Simulation summary

tetragonal Cs$_{4}$AuSbCl$_{10}$ in P4/mmm by HSE06 with spin-orbit coupling => calculated band gap E$_{g}$ 0.45 eV
tetragonal LaOs$_{2}$Be$_{2}$C in P4/mmm by r2SCAN => calculated band gap E$_{g}$ 0.00 eV
monoclinic Sc(OH)$_{2}$Br in C2/m by r2SCAN => calculated band gap E$_{g}$ 4.51 eV
rhombohedral CsNaO in R$\bar{3}$m by rev-vdW-DF2 => calculated band gap E$_{g}$ 1.30 eV